First-principles data

crystal & symmetry & system & theory & remark & result \\
\hline
diamond cubic Si & Fd-3m & Au on Si's site next to interstitial H, charge 0, spin 1, about Cs symmetry, nucleus: Si with 3 Si at 2.33 to 2.35 Å and 1 Au at 2.36 Å, 2.36 Å from the atom with the most spin & HSE06 & the ground state is unsure & integrated spin magnetization in the atom's Voronoi volume 0.116 electrons; net s-electron spin within the atom's projector augmented-wave sphere 0.004 electrons; atomic p spin population ρ$_p$ (PAW sphere) 0.037 electrons; atomic d spin population ρ$_d$ (PAW sphere) 0.006 electrons \\
4H-SiC & P63mc & N on C's site next to a vacancy of Si, 4H polytype, charge -2, spin 1/2, on the hexagonal site of C and the quasi-cubic site of Si, about C1 symmetry, nucleus: C with 4 Si at 1.88 to 1.90 Å, 2.92 Å from the atom with the most spin & r²SCAN on HSE06 geometries & - & integrated spin magnetization in the atom's Voronoi volume 0.038 electrons \\
monoclinic HfO$_2$ & - & scandium-for-hafnium substitution, charge 0, spin 1/2, about C1 symmetry, nucleus: Hf with 7 O at 2.03 to 2.21 Å, 2.14 Å from the atom with the most spin & DD-PBE0 on HSE06 geometries & a lower, rearranged state exists & integrated spin magnetization in the atom's Voronoi volume -0.013 electrons \\